At the HSE06 level, a vacancy on the Ga site near the interface of SiO2 on both polar surfaces of Al0.25Ga0.75N (distance into Al0.25Ga0.75N from interface 1 of 5.8 Å, interface 1 being the metal-polar (0001) face of Al0.25Ga0.75N against SiO2, neighbours 4 N) (remark: one site in one model; the defect moves or rebonds away from this site; includes a wider rearrangement of the stack; not converged with the cell's size; an unsure charge correction; this method missed its lab check) shows a trap energy E_T − E_V for the +4/+3 transition, with respect to the Al0.25Ga0.75N valence band of 0.28 eV, an E_c − E(+4/+3), Al0.25Ga0.75N of 3.44 eV, an E(+4/+3) − E_V, with E_V of amorphous SiO2 of 1.18 eV, a trap depth below the conduction band of amorphous SiO2, +4/+3 transition of 6.30 eV, a trap energy E_T − E_V for the +3/0 transition, with respect to the Al0.25Ga0.75N valence band of 0.99 eV and an E_c − E(+3/0), Al0.25Ga0.75N of 2.73 eV.